Within DFT (PBE), ZrTaCSi (R3m) (at p = 8 GPa) is found to have a lattice constant a of 3.179 Å, a lattice constant c of 19.87 Å, a density of 8.946 g/cm³, a mean distance to the nearest neighbour of 2.329 Å, a shortest distance from Zr to its first shell of neighbours of 2.268 Å and a longest distance from Zr to its first shell of neighbours of 2.268 Å.

copper gallium oxide (CuGaO<sub>2</sub>) (R3m) (uniaxial [11-20] strain of +0.75%) was studied in MACE-MPA-0 (machine-learned potential), where its energy relative to the unstrained cell equals 0.204 meV/atom and its uniaxial stress, positive in tension equals 0.701 GPa.

Within DFT-LDA, Cs<sub>2</sub>Cd<sub>2</sub>Cl<sub>3</sub>Br<sub>3</sub> (P-6m2) is found to have a mean electron mass of 0.34 electron masses.

LiScO2 (Pnma) was studied in DFT (PBEsol) (remark: doubtful), where its hole mass (harmonic mean over directions) equals 0.978 m_e.